First-principles data

triclinic ZnGa2SeSTe2 (P1), biaxial ε_∥ = -3%, (100) plane by DD-PBE0 → calculated band gap 2.04 eV
rhombohedral SrCaPt3Zn (R3m), 20 GPa by GGA-PBEsol → density of states within about 0.2 eV of the Fermi level 0.248 states/eV per atom